A vacancy on the Zn sublattice next to Li incorporated on the Zn sublattice in wurtzite zinc(II) oxide (P63mc, hexagonal) (charge -2, spin 1/2, about C1 symmetry, nucleus: O with 2 Zn at 1.97 Å and 1 Li at 1.98 Å, with the most spin) was studied in r2SCAN on HSE06 geometries, where its quadrupole coupling eQVzz/h of ¹⁷O equals -11.9 MHz and its net spin on the atom (in its Voronoi cell) equals 0.782 electrons.
Within RPBE//rev-vdW-DF2, MoO2I2 (C2/c) (remark: not checked against measurements; has imaginary modes; its phonons are doubtful) is found to have a harmonic free energy of formation at 200 °C (from solid Mo and O2 gas at 1 bar and I2 gas at 1 bar) of -0.707 eV/atom, a harmonic free energy of formation at 300 °C (from solid Mo and O2 gas at 1 bar and I2 gas at 1 bar) of -0.641 eV/atom and a harmonic free energy of formation at 400 °C (from solid Mo and O2 gas at 1 bar and I2 gas at 1 bar) of -0.576 eV/atom.
A vacancy on the O sublattice in β-gallia (C2/m, monoclinic) (O site surrounded by 3 Ga atoms averaging 1.91 Å away, m_tot(q = +2) = 0 μB, m_tot(q = +1) = 1 μB, q = +2 not in its ground-state configuration) was studied in r2SCAN (remark: one charge is never the lowest (negative U); one vibration describes it poorly; from an extrapolated curve; such barriers missed their lab check, and real ones can be far lower), where its classical capture barrier from the configuration-coordinate curves (electron capture at charge +2) equals 0.25 eV and its Marcus capture barrier (electron capture at charge +2) equals 0.14 eV.
the reaction 2 Ni(CH2CHCH2)Cp(g) + SiCl4(g) + 4 H2(g) → Ni2Si(s) + 2 CpH(g) + 2 CH3CHCH2(g) + 4 HCl(g) was studied in ωB97M-V with measured sublimation enthalpies and rev-vdW-DF2's formation energy of the solid (remark: this method missed its lab check), where its reaction enthalpy at 298 K equals -1.73 eV.